Relaxed structures from a DFT study of the reaction F* + H* → HF(g) (recombinative desorption) at an adatom and the nearest rest atom (Ge-F and Sn-H) on otherwise clean Ge(111)-2×2 with adatoms

They can include metastable forms and reference structures, such as a clean host or a free molecule. Learned potentials proposed many of the starting structures, and made any amorphous part.

A slab (FGe98H13Sn), relaxed in r2SCAN+rVV10 with the first 36 atoms held:
113
Lattice="13.8573 0 0 6.9286 12.0007 0 0 0 27.5" pbc="T T F"
H 0 0 6
H 6.929 0 6
H 3.464 2 6
H 10.393 2 6
H 6.929 4 6
H 13.857 4 6
H 3.464 6 6
H 10.393 6 6
H 6.929 8.001 6
H 13.857 8.001 6
H 10.393 10.001 6
H 17.322 10.001 6
Ge 0 0 7.54
Ge 6.929 0 7.54
Ge 3.464 2 7.54
Ge 10.393 2 7.54
Ge 6.929 4 7.54
Ge 13.857 4 7.54
Ge 3.464 6 7.54
Ge 10.393 6 7.54
Ge 6.929 8.001 7.54
Ge 13.857 8.001 7.54
Ge 10.393 10.001 7.54
Ge 17.322 10.001 7.54
Ge 2.309 0 8.357
Ge 9.238 0 8.357
Ge 5.774 2 8.357
Ge 12.703 2 8.357
Ge 2.309 4 8.357
Ge 9.238 4 8.357
Ge 5.774 6 8.357
Ge 12.703 6 8.357
Ge 9.238 8.001 8.357
Ge 16.167 8.001 8.357
Ge 5.774 10.001 8.357
Ge 12.703 10.001 8.357
Ge 2.305 0.009 10.811
Ge 5.772 2 10.758
Ge 12.703 2 10.805
Ge 2.305 3.992 10.811
Ge 9.235 4.006 10.807
Ge 5.783 6.002 10.811
Ge 12.703 6.003 10.756
Ge 9.235 7.997 10.808
Ge 16.164 8.005 10.808
Ge 5.775 9.999 10.756
Ge 12.712 10.001 10.811
Ge 16.164 11.996 10.808
Ge 4.632 0.02 11.603
Ge 8.05 2 11.594
Ge 4.632 3.979 11.602
Ge 11.564 4.029 11.591
Ge 14.989 5.999 11.599
Ge 4.631 8.02 11.599
Ge 11.56 7.98 11.599
Ge 8.06 10.002 11.599
Ge 18.492 11.971 11.592
Ge 15.002 2 11.662
Ge 8.088 6.002 11.662
Ge 15.017 9.998 11.663
Ge 8.022 2.001 14.036
Ge 11.582 4.066 14.028
Ge 18.511 11.936 14.029
Ge 4.665 0.065 14.062
Ge 14.985 2.001 14.134
Ge 4.666 3.936 14.06
Ge 8.095 6.013 14.135
Ge 14.92 5.991 14.054
Ge 11.587 7.918 14.054
Ge 18.514 8.083 14.054
Ge 7.991 10.013 14.054
Ge 15.024 9.99 14.136
Ge 10.402 2 14.496
Ge 17.318 6.005 14.48
Ge 10.389 9.992 14.48
Ge 13.843 0.01 15.016
Ge 3.434 2 14.963
Ge 6.954 4.015 14.981
Ge 13.843 3.991 15.015
Ge 10.391 5.989 15.015
Ge 6.932 7.997 14.999
Ge 13.861 8.005 15.001
Ge 17.319 10.013 15.018
Ge 13.883 11.987 14.983
Ge 10.401 2.009 16.829
Ge 17.298 6.037 16.875
Ge 10.373 9.995 16.876
Ge 3.365 2.009 17.452
Ge 7.004 4.082 17.476
Ge 13.705 4.133 17.522
Ge 10.574 6.002 17.521
Ge 13.775 7.818 17.503
Ge 6.851 8.192 17.502
Ge 17.502 10.013 17.524
Ge 13.937 11.927 17.478
Ge 20.631 11.876 17.523
Ge 16.142 4.156 18.041
Ge 5.649 6.077 18.04
Ge 16.213 7.937 18.047
Ge 9.288 8.078 18.039
Ge 12.578 9.932 18.043
Ge 9.211 11.86 18.047
Ge 9.408 0.146 18.114
Ge 12.517 2.004 18.11
Ge 9.404 3.867 18.113
Sn 5.771 2.003 18.391
Ge 12.698 6.002 18.778
Ge 19.628 10.002 18.779
Ge 17.308 6.023 19.483
Ge 10.377 9.981 19.483
Ge 10.414 2.007 19.678
H 5.745 2.004 20.11
F 10.401 2.008 21.436

A slab (Ge98H12Sn), relaxed in r2SCAN+rVV10 with the first 36 atoms held:
111
Lattice="13.8573 0 0 6.9286 12.0007 0 0 0 27.5" pbc="T T F"
H 0 0 6
H 6.929 0 6
H 3.464 2 6
H 10.393 2 6
H 6.929 4 6
H 13.857 4 6
H 3.464 6 6
H 10.393 6 6
H 6.929 8.001 6
H 13.857 8.001 6
H 10.393 10.001 6
H 17.322 10.001 6
Ge 0 0 7.54
Ge 6.929 0 7.54
Ge 3.464 2 7.54
Ge 10.393 2 7.54
Ge 6.929 4 7.54
Ge 13.857 4 7.54
Ge 3.464 6 7.54
Ge 10.393 6 7.54
Ge 6.929 8.001 7.54
Ge 13.857 8.001 7.54
Ge 10.393 10.001 7.54
Ge 17.322 10.001 7.54
Ge 2.309 0 8.357
Ge 9.238 0 8.357
Ge 5.774 2 8.357
Ge 12.703 2 8.357
Ge 2.309 4 8.357
Ge 9.238 4 8.357
Ge 5.774 6 8.357
Ge 12.703 6 8.357
Ge 9.238 8.001 8.357
Ge 16.167 8.001 8.357
Ge 5.774 10.001 8.357
Ge 12.703 10.001 8.357
Ge 2.306 0.009 10.808
Ge 5.774 2 10.76
Ge 12.711 2.001 10.807
Ge 2.306 3.992 10.808
Ge 9.232 4.008 10.808
Ge 5.783 6 10.808
Ge 12.702 6.001 10.759
Ge 9.233 7.993 10.807
Ge 16.162 8.009 10.807
Ge 5.774 10.001 10.759
Ge 12.711 10.002 10.808
Ge 16.161 11.994 10.808
Ge 4.631 0.021 11.599
Ge 8.059 2 11.599
Ge 4.632 3.979 11.599
Ge 11.559 4.02 11.593
Ge 14.99 5.999 11.593
Ge 4.631 8.019 11.593
Ge 11.56 7.981 11.593
Ge 8.061 10.001 11.593
Ge 18.487 11.98 11.593
Ge 1.155 2 11.671
Ge 8.084 6 11.671
Ge 15.012 10 11.671
Ge 11.588 4.076 14.042
Ge 14.926 6.001 14.042
Ge 11.592 7.927 14.042
Ge 4.662 8.075 14.042
Ge 7.998 10.004 14.042
Ge 18.518 11.926 14.042
Ge 4.66 0.075 14.052
Ge 7.998 2.002 14.052
Ge 15.011 2.002 14.147
Ge 4.662 3.927 14.051
Ge 8.083 6.002 14.147
Ge 15.011 10.002 14.147
Ge 10.394 1.999 14.473
Ge 3.465 6 14.473
Ge 10.393 9.998 14.473
Ge 13.858 0.006 15
Ge 3.456 2 15.008
Ge 6.933 4.008 15.008
Ge 13.858 3.996 14.999
Ge 10.388 6.002 15
Ge 6.932 7.998 14.999
Ge 13.861 8.004 15
Ge 17.317 9.999 15
Ge 13.861 11.994 15.008
Ge 10.393 2.016 16.864
Ge 17.308 6.024 16.864
Ge 10.381 10.009 16.864
Ge 6.874 0.096 17.51
Ge 3.568 2.01 17.509
Ge 6.869 3.916 17.509
Ge 13.749 4.158 17.5
Ge 10.575 6.026 17.5
Ge 13.771 7.839 17.5
Ge 6.847 8.173 17.499
Ge 17.505 9.995 17.5
Ge 20.674 11.855 17.5
Ge 9.314 0.08 18.011
Ge 12.594 2.006 18.032
Ge 9.31 3.937 18.015
Ge 16.19 4.111 18.011
Ge 5.667 6.036 18.01
Ge 16.213 7.921 18.038
Ge 9.288 8.098 18.032
Ge 12.596 9.975 18.011
Ge 9.257 11.908 18.015
Ge 12.701 6.004 18.768
Ge 19.63 10.004 18.767
Sn 5.772 2.004 19.012
Ge 10.389 2.005 19.453
Ge 17.32 6.005 19.453
Ge 10.39 10.006 19.453
